Computed values

Compound & Symmetry & Method & Result \\
\hline
ilmenite-type ZnGeO3 & R-3 & a photodiode's simulation (drift-diffusion, with HSE06's gap and AMSET on r2SCAN's bands) & bandwidth × quantum efficiency 0.00 GHz \\
orthorhombic ZnSiN2 & - & a photodiode's simulation (drift-diffusion, with HSE06's gap and AMSET on r2SCAN's bands) & bandwidth × quantum efficiency 0.00 GHz; QE (λ = 248 nm) 0.00 % \\
PbBa2O3 & P-1 & a photodiode's simulation (drift-diffusion, with HSE06's gap and AMSET on r2SCAN's bands) & bandwidth × quantum efficiency 0.00 GHz; QE (λ = 355 nm) 0.00 % \\
In2ZnTeSe3 & P2/m & a photodiode's simulation (drift-diffusion, with HSE06's gap and carriers and r2SCAN+rVV10's spectrum) & bandwidth × quantum efficiency 0.00 GHz; QE (λ = 980 nm) 0.00 % \\
ZnMg3S4 & P-43m & a photodiode's simulation (drift-diffusion, with HSE06's gap and AMSET on r2SCAN's bands) & bandwidth × quantum efficiency 0.00 GHz; QE (λ = 355 nm) 0.00 % \\
Al2Si2O7 & C2/c & a photodiode's simulation (drift-diffusion, with HSE06's gap and AMSET on r2SCAN's bands) & bandwidth × quantum efficiency 0.00 GHz; QE (λ = 193 nm) 0.00 % \\
MoTeSe & P-3m1 & a photodiode's simulation (drift-diffusion, with HSE06's gap and carriers and r2SCAN+rVV10's spectrum) & bandwidth × quantum efficiency 0.00 GHz; QE (λ = 850 nm) 0.00 % \\
theta-Al2O3 & C2/m & a photodiode's simulation (drift-diffusion, with HSE06's gap and AMSET on r2SCAN's bands) & bandwidth × quantum efficiency 0.00 GHz; QE (λ = 193 nm) 0.00 % \\
InSbS & C2/m & a photodiode's simulation (drift-diffusion, with HSE06's gap and carriers and r2SCAN+rVV10's spectrum) & bandwidth × quantum efficiency 0.00 GHz; QE (λ = 980 nm) 0.00 % \\
chalcopyrite MgSiAs2 & - & a photodiode's simulation (drift-diffusion, with HSE06's gap and carriers and r2SCAN's spectrum) & bandwidth × quantum efficiency 0.00 GHz \\
chalcopyrite AlAgTe2 & - & a photodiode's simulation (drift-diffusion, with HSE06's gap and AMSET on r2SCAN's bands) & bandwidth × quantum efficiency 0.00 GHz; QE (λ = 780 nm) 0.00 % \\
Na2GeS3 & P-1 & a photodiode's simulation (drift-diffusion, with HSE06's gap and AMSET on r2SCAN's bands) & bandwidth × quantum efficiency 0.00 GHz; QE (λ = 355 nm) 0.00 % \\